Sn₃Bi (Fm3̄m)
functional: r²SCAN+rVV10
interband ε2 at 3 eV: 7.5
interband ε2 at 5 eV: 2.8

NaAlAs2O7 (P21/c)
functional: r2SCAN
Al quadrupolar coupling constant CQ (absolute value): 2.26 MHz
highest pure quadrupole resonance frequency of aluminum: 0.628 MHz